With PBEsol, we obtain for the (112̄0) surface of CoFeSi₄ (space group R3̄m, rhombohedral) (5.6 Å film) (remark: doubtful) a calculated bandgap of 0.00 eV. With HSE06@PBE, we obtain for SnHfPb₂O₆ (space group Pmm2, orthorhombic) a calculated bandgap of 3.48 eV. Calculations on a (101̄0) thin film of Al₃Pt₂ (about 11 Å thick, with Ti for the outermost Al) with PBE yield a calculated bandgap of 0.00 eV. With HSE06, we obtain for ordered SrZr₀.₅Ti₀.₅O₃ (space group Fm3̄m, cubic) a calculated bandgap of 3.91 eV.